DFT results

Q: What does PBE give for NbSiC2 (No. 186) (at 20 GPa)?
A: The DOS within ~0.2 eV of EF is 0.403 states/eV per atom.